1. BaAg3Sb2 (C2/m), (100) surface, 7.9 Å film: LDA theoretical electronic band gap 0.00 eV
2. La2NBi (P4/nmm), (100) surface, 4.8 Å film: HSE06 theoretical electronic band gap 1.08 eV